HSE06 hybrid DFT run on CuBS2 (I-42d) finished: volume per atom = 14.2 Å3/atom
r2SCAN+rVV10 run on Mg₄AlSbTe₄ (I4̄) finished: volume per atom = 32.7 Å3/atom